Computed values

Formula & Symmetry & Method & Energy of mixing from AuSBr and AuSI in the P-1 structure [meV/atom] \\
\hline
Au4S4IBr3 & P1 & optB88-vdW & 0.620 \\